Calculated properties

Within r2SCAN, KRuH3 (space group P63/mmc) is found to have a calculated least direct gap of 0.95 eV.

Within HSE06, KMgAlAs2 (space group P21/c) is found to have a net magnetic moment of 0.00 μB/atom.

Within HSE06, CaMg2Bi2 (space group P-3m1) is found to have a calculated band gap of 1.06 eV.

Cs4RbSiBiAs2 (space group P21/m) was studied in r2SCAN, where its density equals 4.35 g/cm³, its energy above competing phases equals 31 meV/atom and its cohesive energy equals 2.33 eV/atom.

Within r²SCAN+rVV10, Ca9Zr5Sn4N18 (space group C2/m) is found to have a volume of 13.1 Å³/atom.

Ca3MgAlCO2N (space group R3m) was studied in an optimally tuned hybrid, where its calculated band gap equals 2.77 eV.

The (110) surface of Sc2Hg2O (space group Fd-3m) was studied in PBEsol, where its work function equals 3.14 eV.

Within r2SCAN, Ta3BC2 (space group P-3m1) is found to have a net magnetic moment of 0.00 μB/atom.